First-principles data

La₂Sn₂O₇ pyrochlore was studied in r²SCAN, where its net magnetization equals 0.00 Bohr magnetons per atom.
monoclinic Ba₃BiP in P2₁/c was studied in r2SCAN+rVV10, where its net magnetization equals 0.00 Bohr magnetons per atom.
tetragonal InSn₂I₅ in I4/mcm was studied in r²SCAN, where its net magnetization equals 0.00 Bohr magnetons per atom.
Within r2SCAN+rVV10, PbZnB2O5 in C2 is found to have a net magnetization of 0.00 Bohr magnetons per atom.
Within r²SCAN, BaMg5Ga2 in Immm is found to have a net magnetization of 0.00 Bohr magnetons per atom.
Within r²SCAN, rhombohedral AgIn₇Nb₈F₄₈ in R3̄ is found to have a net magnetization of 0.00 Bohr magnetons per atom.
Within r²SCAN, SrAuO2 in C2/m is found to have a net magnetization of 0.00 Bohr magnetons per atom.
triclinic Pb₁₆Zr₁₅MoO₄₈ in P1 was studied in r²SCAN (remark: the magnetic order is undecided), where its net magnetization equals 0.03 Bohr magnetons per atom.
Within r2SCAN+U, triclinic Y₁₆Mo₁₅O₄₈Te in P1̄ is found to have a net magnetization of 0.03 Bohr magnetons per atom.
hexagonal ZrZn₃ in P6₃/mmc was studied in r²SCAN, where its net magnetization equals 0.00 Bohr magnetons per atom.
CaRu6P4 in P-6m2 was studied in r²SCAN, where its net magnetization equals 0.00 Bohr magnetons per atom.
Within r²SCAN, tetragonal Co₄Pd₃ in I4/mmm is found to have a net magnetization of 1.24 Bohr magnetons per atom.
orthorhombic CuAlTeS in I2₁2₁2₁ was studied in r2SCAN+rVV10, where its net magnetization equals 0.00 Bohr magnetons per atom.
Within r2SCANh, monoclinic MgCd₂Te₃ in Cc is found to have a net magnetization of 0.00 Bohr magnetons per atom.
orthorhombic La₅Sb₄I in Immm was studied in r2SCAN+rVV10, where its net magnetization equals 0.00 Bohr magnetons per atom.
Within r²SCAN, orthorhombic CaMg₂Sc₂O₆ in Cmcm is found to have a net magnetization of 0.00 Bohr magnetons per atom.
Sr6P3N in R-3 was studied in HSE, where its net magnetization equals 0.00 Bohr magnetons per atom.
Within r²SCAN, rhombohedral NaAsO₂NH in R3̄ is found to have a net magnetization of 0.00 Bohr magnetons per atom.
Within r²SCAN, Chevrel-phase HgMo₆Se₈ (remark: the magnetic order is undecided) is found to have a net magnetization of 0.11 Bohr magnetons per atom.
Within r2SCAN+U, tetragonal Sr₂MnSbO₆ in I4/m is found to have a net magnetization of 0.40 Bohr magnetons per atom.
Within r2SCAN+rVV10, monoclinic Pd₆AgHg₅ in P2/m is found to have a net magnetization of 0.00 Bohr magnetons per atom.
tetragonal BaPbCl₂F₂ in P4mm was studied in HSE, where its net magnetization equals 0.00 Bohr magnetons per atom.
monoclinic Ba₃Ga₂O₆ in C2/c was studied in r²SCAN, where its net magnetization equals 0.00 Bohr magnetons per atom.
tetragonal Fe₃₁Pd₃₂Sb in I4/mmm was studied in r²SCAN, where its net magnetization equals 1.69 Bohr magnetons per atom.